ScSbO4 (Cmmm), on the lattice of ScBiO4
functional: DFT-r2SCAN
remark: without LO-TO splitting
highest optical phonon frequency at Γ: 682 1/cm

V4GaGeC2 (P-6m2)
functional: DFT-PBEsol
formation energy per atom: -0.59 eV per atom

MnFe2Pt3 (P2/m), in the unit cell of MnFe2Ni3
functional: PBEsol+DMFT
largest lasting magnetic moment of any d shell in the paramagnetic regime: 1.105 Bohr magnetons
largest instantaneous d-shell magnetic moment: 2.284 Bohr magnetons
m*/m_band: 1.987

Sr2Ca4TeSe4S (C2)
functional: DFT-r2SCAN
static dielectric constant κ: 11.6

BiMoN3 (Pmc21)
functional: DFT-HSE06
computed energy gap: 1.62 eV

CaLiAl (P-62m), in the unit cell of CaMgAl
functional: DFT-HSE06
computed energy gap: 0.00 eV

RbRhTe2 (R3m)
functional: DFT-PBEsol
lowest optical-branch frequency at the BZ center (negative for an imaginary mode): 63.99 1/cm

ordered Sn0.25Ge0.125Si0.625 (R3m)
functional: rev-vdW-DF2
formation energy per atom: 0.16 eV per atom

NbZr2CN2 (I4mm), in the unit cell of HfZr2CN2
functional: optB88-vdW
density of electronic states g(E) within roughly 0.2 eV on either side of the Fermi level: 0.336 states/eV per atom

ThSiSe (I4/mmm)
functional: DFT-r2SCAN
density of electronic states g(E) within roughly 0.4 eV on either side of the Fermi level: 0.174 states/eV per atom

Mg3Ir2RuIn3 (P-62m)
functional: DFT-PBEsol
lowest optical-branch frequency at the BZ center (negative for an imaginary mode): 32.92 1/cm

stannite Ag2CdSnSe4
functional: DFT-PBEsol
lowest optical-branch frequency at the BZ center (negative for an imaginary mode): 27.69 1/cm

ordered MgHf0.5Zr0.5Pt2 (P4/mmm)
functional: PET-MAD-S 1.6 (machine-learned potential)
remark: without LO-TO splitting
highest optical phonon frequency at Γ: 282 1/cm

BaSrAuO2I (C2/m)
functional: r2SCAN+D4
remark: doubtful: it includes the strain energy of another functional's geometry
ΔE_mix vs. R-3m Ba2AuO2I and R-3m Sr2AuO2I: 5.467 meV/atom

Ca2CuO2F2 (I4/mmm)
functional: SevenNet-l3i5 (machine-learned potential)
remark: doubtful: the cell is unstable against strain in DFT
elastic modulus C11: 180.4 GPa
elastic modulus C12: 61.72 GPa
elastic modulus C13: 48.52 GPa
elastic modulus C33: 185.3 GPa
elastic modulus C44: -52.51 GPa

MgLuAlO4 (Imma), +1% strain applied along the [010] axis
functional: DFT-r2SCAN
longest Al bond length in the first coordination shell: 2.012 Å
mean strain normal to the load axis: -0.259 %